Calculated properties

| Crystal | Symmetry | Theory | Bulk elastic modulus [GPa] |
|---|---|---|---|
| Sr2HfBiO6 | P21/c | MACE-MPA-0 (machine-learned potential) | 127 |
| CsRbCu2F6 | I422 | HSE06 hybrid DFT | 31 |
| Sn2SiGeN4 | Cm | GGA-PBEsol | 124 |
| W2SiN | P2 | r2SCAN meta-GGA | 275 |
| MgCd2S2Te | Cm | r2SCAN meta-GGA | 52 |
| LiCuZnHfS4 | P222 | r2SCAN meta-GGA | 61 |
| LaTaGe | P4/nmm | MACE-MPA-0 (machine-learned potential) | 82 |
| HfAuZn4 | P6/mmm | GGA-PBEsol | 125 |